Formula; Case; Method; Remark; Absolute IR intensity A per cell (E-field perpendicular to the surface) [km/mol]
Si (001) (2×1 phase, H-capped elsewhere); band of the antisymmetric deformation of CH3 bonded to Ge (2 modes per cell) at the reacting site after the step SiH3CH3(g) → SiH3* + CH3* (at neighbouring atoms of two dimers in one row (bare Ge and bare Ge)), 2.4 nm² per periodic cell; GGA-PBEsol; "not checked against measurements; the product may have lower forms"; 1.6